{"compound": "Ru(0001) surface with a monolayer of hydrogen adsorbed at fcc hollow sites", "system": "surface Ru atom (bonded to 2 H and 9 Ru; level with the adsorbate-free surface's top heavy atom) beside reacted Hf(OEt)4 (turned into C8H21HfO4 (with H from the slab, on Ru)), adsorption density 0.63 nm⁻²", "method": "r2SCAN ΔSCF on r2SCAN+rVV10 geometries", "remark": "its lab check passed, but had no case like this; other products may be lower", "Ru 3d5/2 core-level binding energy relative to EF (calibrated against one experimental peak) [eV]": 279.78, "binding energy offset of the ruthenium 3d5/2 photoemission peak from the substrate's own peak [eV]": -0.22, "initial-state Ru 3d5/2 chemical shift referenced to the substrate signal [eV]": -0.11, "final-state (screening) contribution to the Ru 3d5/2 binding energy shift from the substrate line [eV]": -0.11}